Computed values

PBEsol run on ML SnS (SnS structure), zigzag lattice constant changed by +2%, armchair unchanged, internal coordinates relaxed from a polar input structure (remark: not checked against measurements; another form is lower than the polar one) finished: 2D stress along the armchair axis (positive if tensile) = 0.38 N/m, 2D stress along the zigzag axis (positive if tensile) = 0.87 N/m
r2SCAN+rVV10 run on an SnS-type monolayer of SnSe, at -2% strain along the armchair axis with the other axis held, relaxed from a polar start (remark: not checked against measurements) finished: 2D stress along the armchair axis (positive if tensile) = -0.41 N/m, 2D stress along the zigzag axis (positive if tensile) = -0.42 N/m
r2SCAN+rVV10 run on 1L-GeS in the SnS-type phase, zigzag lattice constant changed by -2%, armchair unchanged, internal coordinates relaxed from a polar input structure (remark: not checked against measurements) finished: 2D stress along the armchair axis (positive if tensile) = -0.41 N/m, 2D stress along the zigzag axis (positive if tensile) = -1.17 N/m
r2SCAN+rVV10 run on 1L-SnTe in the SnS-type phase, uniaxial strain ε = -2% (armchair), other in-plane axis fixed, optimized from a polar initial guess (remark: not checked against measurements) finished: 2D stress along the armchair axis (positive if tensile) = -0.53 N/m, 2D stress along the zigzag axis (positive if tensile) = -0.40 N/m